Computed values

GGA-PBEsol gives CsRbAgAsCl6 (#216) (in the unit cell of CsRbAgSbCl6) a conduction-band effective mass of 0.33 mₑ.
GGA-PBEsol gives Ruddlesden–Popper Ca3Mn2O7 (#36) a conduction-band effective mass of 0.62 mₑ.